At the PBEsol on r2SCAN geometries level, amorphous NbN with one Nb atom replaced by K (averaged over sites) (remark: not checked against measurements; a learned potential made the glass; only 1 site gave a value; sites were chosen for an easy hop of the host's atom) shows a barrier to hop into a neighbouring Nb vacancy of 0.53 eV and an activation energy of the vacancy hop relative to Nb's own (barrier difference less binding) of -2.11 eV.